DFT results

formula  functional  height of Ir above the clean surface's top atoms [Å]  displacement of Ir from the lattice site [Å]  distance from Ir to the nearest Ni [Å]  Bader charge of Ir [e]  change in the slab's magnetic moment [μB]  largest displacement of a host atom [Å]
single Ir impurity on a subsurface Ni site 4.0 Å deep in ferromagnetic Ni(111)  rev-vdW-DF2  -3.98  0.03  2.49  -0.39  -0.1  0.07